Calculated properties

Ge3Si2C3 in Fmm2 by PBEsol => lattice constant a 6.708 Å, lattice constant b 6.797 Å, lattice constant c 9.415 Å, density 4.798 g/cm³, mean distance to the nearest neighbour 1.994 Å
CaP2O4 in I4/mmm by DSH => calculated band gap 2.35 eV
VFe2Pt2 in C2/m, +2% uniaxial strain along [010] by r2SCAN-L (remark: doubtful) => density of states within about 0.2 eV of the Fermi level 0.837 states/eV per atom, spin polarisation near the Fermi level -22.39 %, largest spin moment on one atom 2.733 μB
C4H9NO2Se in P-1, under 6 GPa by PET-OMat-S+D3(BJ) (machine-learned potential) => volume 7.3 Å³ per atom
Zr2Hf2Se7Te in Pm, ε_[100] = +1.5%, uniaxial by HSE06+D3 => calculated smallest direct gap 0.488 eV, energy relative to the unstrained cell 1.868 meV/atom, uniaxial stress, positive in tension 1.537 GPa
PtTiGeSi in Pmn21 by MS2 => density of states within about 0.2 eV of the Fermi level 0.453 states/eV per atom
CSe2 (carbon diselenide) in Cmce, under 2 GPa by PBEsol (remark: doubtful: it includes the strain energy of another functional's geometry) => enthalpy relative to the P42/mnm structure -33.74 meV/atom
Ge5Te6 in R-3m by LDA => density of states within about 0.4 eV of the Fermi level 0.509 states/eV per atom
S (sulfur) in Pm-3m by r2SCAN => bulk modulus 92 GPa [observed: S (amorphous, glassy): bulk modulus 7.9 GPa (273 K)]
ScInGaAlS6 in R3 by PBEsol (remark: without LO-TO splitting) => highest zone-center phonon frequency 341 cm⁻¹
Co6NiTa2V2 in P3m1 by r2SCAN => volume 12.3 Å³ per atom
Fe4CoPdAu2 in I4/mmm, on the lattice of Fe4CoPdNi2 by PBEsol => calculated band gap 0.00 eV